Computed values

Within PBEsol, the (110) orthorhombic Zn$_{3}$Ca$_{2}$Ge surface (space group Pmc2$_{1}$) (3.8 Å film) is found to have a surface energy γ of 1.17 J/m^2.
Within SCAN+rVV10, the (110) wolframite-type ferrous molybdate surface (space group P2/c) (10.7 Å film) (remark: doubtful: it includes the strain energy of another functional's geometry) is found to have a surface energy γ of 1.79 J/m^2.
Within PET-OMat-S (machine-learned potential), the (010) orthorhombic Ag$_{2}$GeTe$_{3}$ surface (space group Cmc2$_{1}$) (11.4 Å film) is found to have a surface energy γ of 0.16 J/m^2.
Within PBEsol, the (100) orthorhombic ScYSb$_{2}$ surface (space group Pmmn) (8.4 Å film) is found to have a surface energy γ of 1.16 J/m^2.
the (001) monoclinic RhNb surface (space group P2/m) (11.3 Å film) was studied in r2SCAN, where its surface energy γ equals 2.21 J/m^2.
Within LDA, the (11-20) surface of U2PN2 (space group P-3m1) (5.6 Å film) (remark: doubtful: it includes the strain energy of another functional's geometry) is found to have a surface energy γ of 1.96 J/m^2.
Within WC, the (0001) surface of Ba3CrN3 (space group P63/m) (8.1 Å film) (remark: doubtful: it includes the strain energy of another functional's geometry) is found to have a surface energy γ of 0.73 J/m^2.
Within SevenNet-0 (machine-learned potential), the (11$\bar{2}$0) rhombohedral NiPtRu$_{2}$ surface (space group R3m) (6.7 Å film) is found to have a surface energy γ of 2.44 J/m^2.
Within r2SCAN, the (10$\bar{1}$0) hexagonal BiPd$_{2}$ surface (space group P$\bar{6}$2m) (20.0 Å film) is found to have a surface energy γ of 0.85 J/m^2.
the (11$\bar{2}$0) trigonal Hg$_{3}$S$_{2}$Se surface (space group P3m1) (6.3 Å film) was studied in r2SCAN, where its surface energy γ equals 0.25 J/m^2.
The (101) surface of WMo4Si3 (space group I4/mcm) (10.9 Å film) was studied in HSE06 (remark: doubtful: it includes the strain energy of another functional's geometry), where its surface energy γ equals 2.54 J/m^2.
the (110) rock-salt gallium mononitride surface (7.5 Å film) was studied in PET-OMAD-S (machine-learned potential), where its surface energy γ equals 1.94 J/m^2.
the (001) orthorhombic VCa$_{3}$N$_{3}$ surface (space group Cmcm) (5.0 Å film) was studied in HSE06, where its surface energy γ equals 0.85 J/m^2.
Within optB88-vdW, the (100) surface of In2GaAl2As5 (space group C2) (13.9 Å film) (remark: doubtful: it includes the strain energy of another functional's geometry) is found to have a surface energy γ of 0.91 J/m^2.
Within HSE06, the (110) tetragonal Zn$_{3}$LaCa$_{2}$ surface (space group P4/mmm) (10.2 Å film) (remark: doubtful: it includes the strain energy of another functional's geometry) is found to have a surface energy γ of 0.70 J/m^2.
the (10$\bar{1}$0) hexagonal Sn$_{2}$Al$_{3}$ZnCa$_{3}$ surface (space group P$\bar{6}$2m) (6.3 Å film) was studied in HSE06 (remark: doubtful: it includes the strain energy of another functional's geometry), where its surface energy γ equals 0.86 J/m^2.